Calculated properties

rev-vdW-DF2//r2SCAN+rVV10 predicts that an inhibitor layer of butylphosphonic acid (bound by BuPO3H2 + OH* → PC4H10O3* + H2O) on amorphous HfO2 with 6.7 OH per nm² (1.19 nm² cell) (remark: r2SCAN+rVV10 missed its lab check on layers' densities and losses; one patch of a glass that a learned potential made; sensitive to the site; some protons have moved) has a saturation coverage, until sites run out or further molecules gain over 1.2 eV less than the first of 4.2 molecules per nm².
ωB97M-V//r2SCAN+rVV10 gives an inhibitor layer of ethanol (bound by EtOH → C2H5O* + H*, opening a bond of the surface) on methyl-terminated amorphous SiO$_2$ with residual OH (2.8 Si-CH$_3$ and 1.4 OH per nm²), a model of SiOCH (1.45 nm² cell) (remark: r2SCAN+rVV10 missed its lab check on layers' densities and losses; one patch of a glass that a learned potential made; sensitive to the site; the slab may have a lower form; this layer may not form) a saturation coverage, until sites run out or further molecules gain over 0.8 eV less than the first of 3.4 molecules per nm².